Computed values

When tetragonal CuCsF4 (P4/mmm) is calculated with SevenNet-0 (machine-learned potential), the Hill shear modulus is 21.55 GPa, the E_Hill is 55.82 GPa, the second-order elastic constant C11 is 103.1 GPa, the second-order elastic constant C12 is 29.63 GPa, the second-order elastic constant C13 is 22.36 GPa and the second-order elastic constant C33 is 65.25 GPa.
When rhombohedral Al5Ga3PAs7 (R3m) is calculated with MVS, the hole eff. mass (directional harmonic avg.) is 0.345 m0.
We ran LDA on monoclinic ZrTeSe2 (Pm) (remark: doubtful: it includes the strain energy of another functional's geometry) and found that its formation energy per atom is -0.93 eV/atom.
We ran HSE06 on monoclinic AlWO4 (C2/m) (+1% (100) biaxial strain) and found that its calculated E_gap is 2.32 eV.
We ran LAK on monoclinic ordered Sn1.5Si1.5N4 (Pm) and found that its calculated minimum direct band gap is 2.270 eV.
When Pb2Zn3SeTe4 (Immm) is calculated with PBEsol, the DOS near EF (about ±0.2 eV) is 0.297 states/eV per atom.
When Ni4BGe (P4/mmm) is calculated with PET-OMat-S (machine-learned potential), the formation energy per atom is -0.17 eV/atom.
When hexagonal Cu11Ir (P-62m) (using the IrCo11 cell parameters) is calculated with r2SCAN, the DOS near EF (about ±0.4 eV) is 0.383 states/eV per atom.